Calculated properties

At the revPBE level, Hg$_{2}$AsI in R3m, no. 160 shows an electronic DOS in a window of about ±0.2 eV centered on the Fermi energy of 0.080 states/eV per atom.
At the CHGNet 0.3.0 (machine-learned potential) level, CoNiSi$_{4}$ in R-3m, no. 166 (-2% (10-10) biaxial strain) shows a cell volume per atom of 12.9 A^3/atom.